Computed values

4H-SiC, complex of a vanadium atom occupying a Si lattice site and a Ge atom occupying a Si lattice site, 4H polytype, charge state +1, first Si site: 4 C neighbours at 1.89–1.90 Å, second Si site: 4 C neighbours at 1.88–1.89 Å by r2SCAN meta-GGA -> Bader charge of Si (mean over 4 atoms 4.1 Å from the defect's centre) 2.77 e, Bader charge of C (one atom 4.5 Å from the defect's centre) -2.76 e, Bader charge of Si (one atom 4.6 Å from the defect's centre) 2.77 e